Relaxed structures from a DFT study of the aqueous oxidation of the Ge-Si bond of GeH(SiH3)(OH)-SiH3 (a cluster model of SiGe) by H2O2 with HF; 3 further explicit waters, its parts already together, multistep oxidation

They can include metastable forms and fragments. Learned potentials proposed many of the starting structures.

The reactants' complex (1 F, 1 Ge, 17 H, 6 O and 2 Si atoms, singlet), relaxed in B3LYP-D4 in a continuum of water:
27
pbc="F F F"
O -0.165 -0.294 -1.167
Ge 1.611 0.026 -0.682
Si 2.997 -0.866 -2.429
Si 1.769 2.383 -0.263
O -1.341 -2.639 -0.538
O -1.971 -2.403 0.735
F -3.815 -0.607 0.126
O -0.381 -1.103 2.603
O -1.343 1.443 2.48
O -2.174 1.08 -0.018
H -0.317 -0.143 -2.115
H 1.727 -0.812 0.605
H 4.42 -0.684 -2.044
H 2.708 -2.31 -2.611
H 2.73 -0.142 -3.697
H 1.292 3.118 -1.462
H 0.937 2.755 0.909
H 3.186 2.738 0.003
H -0.867 -1.782 -0.731
H -2.739 -1.814 0.51
H -3.069 0.206 0.06
H -0.909 -1.572 1.914
H 0.522 -1.087 2.248
H -0.593 2.057 2.503
H -0.943 0.541 2.589
H -1.873 1.287 0.916
H -1.398 0.625 -0.446

The products' complex (1 F, 1 Ge, 17 H, 6 O and 2 Si atoms, singlet), relaxed in B3LYP-D4 in a continuum of water:
27
pbc="F F F"
O 1.466 0.42 -1.12
Ge 0.572 -1.118 -1.431
Si 1.409 -2.967 -0.162
Si -2.531 -0.398 -1.542
O -1.358 2.652 1.256
O -1.112 -0.783 -0.785
F 0.893 -0.273 3.031
O -1.119 0.06 1.821
O -0.169 2.603 -1.182
O 2.81 0.334 1.228
H 1.96 0.402 -0.256
H 0.415 -1.186 -2.957
H 2.877 -3.058 -0.345
H 0.75 -4.198 -0.662
H 1.072 -2.745 1.263
H -3.233 0.619 -0.724
H -2.259 0.143 -2.897
H -3.389 -1.603 -1.664
H -2.284 2.903 1.119
H 0.461 1.837 -1.174
H -1.071 -0.336 0.917
H -0.008 -0.131 2.481
H -1.238 1.041 1.657
H -0.942 2.69 0.354
H 0.375 3.38 -1.381
H 2.169 0.075 1.928
H 3.484 -0.362 1.229

An intermediate (1 F, 1 Ge, 17 H, 6 O and 2 Si atoms, singlet), relaxed in B3LYP-D4 in a continuum of water:
27
pbc="F F F"
O -0.968 0.783 -0.871
Ge 0.572 1.722 0.137
Si -0.787 3.707 0.577
Si 1.434 -0.191 2.128
O 0.156 -0.868 -2.619
O -0.252 -2.246 -2.549
F 1.862 -1.323 3.302
O -0.749 -2.656 0.051
O 2.741 -0.907 -1.978
O -2.415 -0.604 0.91
H -0.598 0.109 -1.514
H 1.202 2.209 -1.233
H -1.531 4.248 -0.599
H 0.062 4.819 1.099
H -1.812 3.439 1.63
H -0.015 -0.106 2.395
H 1.868 -0.92 0.921
H 2.268 0.948 2.561
H 1.134 -0.9 -2.401
H -0.454 -2.379 -1.577
H -2.266 -0.307 1.823
H -1.163 -3.521 0.192
H -1.39 -2 0.406
H 3.22 -1.666 -2.347
H 2.803 -1.021 -1.015
H -3.378 -0.655 0.803
H -1.547 0.285 -0.231

An intermediate (1 F, 1 Ge, 17 H, 6 O and 2 Si atoms, singlet), relaxed in B3LYP-D4 in a continuum of water:
27
pbc="F F F"
O -0.522 1.452 -2.001
Ge -1.818 1.767 -0.466
Si -0.924 3.914 0.262
Si -1.432 -0.58 0.832
O -0.847 -2.08 1.68
O -1.642 -3.234 1.301
F 1.524 0.248 -1.482
O 1.292 -2.344 -1.66
O 2.575 -0.164 0.869
O 1.567 -2.517 0.869
H -0.308 2.218 -2.558
H -2.975 2.236 -1.428
H -0.63 4.863 -0.851
H 0.346 3.729 1.021
H -1.886 4.59 1.181
H -0.297 0.141 1.452
H -1.355 -1.134 -0.538
H -2.775 -0.49 1.443
H 0.617 -2.411 1.24
H -2.105 -3.44 2.133
H 0.377 0.956 -1.768
H 2.028 -2.701 -2.181
H 1.388 -1.351 -1.697
H 2.18 0.1 -0.009
H 2.144 0.404 1.526
H 1.464 -2.577 -0.159
H 2.017 -1.595 0.99

An intermediate (1 F, 1 Ge, 17 H, 6 O and 2 Si atoms, singlet), relaxed in B3LYP-D4 in a continuum of water:
27
pbc="F F F"
O 1.496 -0.189 -0.297
Ge 0.017 -1.139 -1.172
Si 0.572 -0.674 -3.464
Si -2.253 -0.751 -0.499
O -1.548 1.93 -0.35
O -1.958 0.824 0.498
F 0.379 -0.972 3.489
O -0.406 1.088 2.598
O 1.013 2.255 0.429
O 2.396 -1.44 1.776
H 1.858 -0.679 0.523
H 0.502 -2.556 -0.787
H 0.607 0.799 -3.655
H -0.469 -1.247 -4.356
H 1.895 -1.238 -3.836
H -2.732 -1.279 0.816
H -3.117 0.02 -1.439
H -2.436 -2.105 -1.264
H -2.272 2.569 -0.231
H 1.341 0.78 -0.041
H -1.03 0.935 1.818
H 0.023 -0.059 3.087
H 0.342 1.571 2.197
H 0.085 2.349 0.101
H 1.53 2.964 0.017
H 2.482 -2.388 1.588
H 1.684 -1.37 2.455
